## I₆LaNa₂Tl [R3], neutral V_Na (site 2 of 2), supercell size: 30 atoms
MS0 results
calculated width of the largest electronic gap close to EF: 2.863 eV
calculated highest occupied to lowest unoccupied eigenvalue gap: 0.101 eV

## HgS₂SeZn₂ [R3m], As_S (next to 4 Zn), sublattice concentration 1/8
revM11 results
remark: doubtful
calculated width of the largest electronic gap close to EF: 2.334 eV
net magnetic moment of the simulation cell (spin only): 0.000 Bohr magnetons
largest on-site spin moment: 0.000 Bohr magnetons

## Al₅As₇Ga₃P [Pm]
DD-RSH-CAM results
calculated width of the largest electronic gap close to EF: 2.022 eV
calculated highest occupied to lowest unoccupied eigenvalue gap: 2.022 eV

## ClSTl₃ [C2/m], neutral Tlᵢ, supercell size: 30 atoms
r²SCAN+rVV10 results
calculated width of the largest electronic gap close to EF: 0.433 eV
calculated highest occupied to lowest unoccupied eigenvalue gap: 0.000 eV

## rock-salt BaO [Fm-3m]
hybrid DFT (HSE06) results
calculated width of the largest electronic gap close to EF: 3.287 eV
calculated highest occupied to lowest unoccupied eigenvalue gap: 3.287 eV
experiment: band gap = 4.0 eV (rocksalt)

## Be₄FeSi [F4̄3m], Mn_Fe, sublattice concentration 1/8
hybrid DFT (HSE06) results
calculated width of the largest electronic gap close to EF: 1.153 eV
calculated highest occupied to lowest unoccupied eigenvalue gap: 0.000 eV

## ORb₂S₂Zn₂ [C2/m]
r²SCAN+D3(BJ) results
calculated width of the largest electronic gap close to EF: 2.975 eV
calculated highest occupied to lowest unoccupied eigenvalue gap: 2.975 eV

## STeW, neutral W_Te in a sheet, supercell size: 48 atoms
hybrid DFT (HSE06) results
calculated width of the largest electronic gap close to EF: 0.777 eV
calculated highest occupied to lowest unoccupied eigenvalue gap: 0.777 eV
net magnetic moment of the simulation cell (spin only): 2 Bohr magnetons
largest on-site spin moment: 1.346 Bohr magnetons

## Ta₂O₅ (ditantalum pentoxide) [Cmmm]
DD-RSH-CAM results
calculated width of the largest electronic gap close to EF: 4.733 eV
calculated highest occupied to lowest unoccupied eigenvalue gap: 4.733 eV
experiment: Ta2O5 (phase not stated): band gap = 4.0 eV (approximate)

## HfMg₂N₄Ti [P2/m], Ta_Hf, sublattice concentration 1/4
mBJ results
calculated width of the largest electronic gap close to EF: 1.463 eV
calculated highest occupied to lowest unoccupied eigenvalue gap: 0.000 eV

## hexagonal magnesium boronitride, Fe_B, sublattice concentration 1/8
hybrid DFT (HSE06) results
calculated width of the largest electronic gap close to EF: 2.390 eV
calculated highest occupied to lowest unoccupied eigenvalue gap: 0.000 eV
net magnetic moment of the simulation cell (spin only): 1 Bohr magnetons
largest on-site spin moment: 0.121 Bohr magnetons

## HfO₈TiZr₂ [C2/m]
AM05 results
calculated width of the largest electronic gap close to EF: 2.476 eV
calculated highest occupied to lowest unoccupied eigenvalue gap: 2.476 eV

## I₄Li₂Sn [P1̄], neutral Liᵢ, supercell size: 35 atoms
hybrid DFT (HSE06) results
calculated width of the largest electronic gap close to EF: 1.956 eV
calculated highest occupied to lowest unoccupied eigenvalue gap: 0.000 eV

## Ra2AsI [R-3m], neutral I vacancy, 28-atom cell
B3LYP results
remark: doubtful
calculated width of the largest electronic gap close to EF: 0.868 eV

## AgAsSe₄Tl₂ [P1], neutral As_Tl (next to 1 Ag, 1 As, 6 Se and 2 Tl), supercell size: 32 atoms
HSE12s results
calculated width of the largest electronic gap close to EF: 1.109 eV
calculated highest occupied to lowest unoccupied eigenvalue gap: 1.109 eV

## Cd₃MgS₃Se [P1], Cu_Cd (next to 3 S and 1 Se), sublattice concentration 1/12
hybrid DFT (HSE06) results
calculated width of the largest electronic gap close to EF: 1.077 eV
calculated highest occupied to lowest unoccupied eigenvalue gap: 0.990 eV
net magnetic moment of the simulation cell (spin only): 1 Bohr magnetons
largest on-site spin moment: 0.518 Bohr magnetons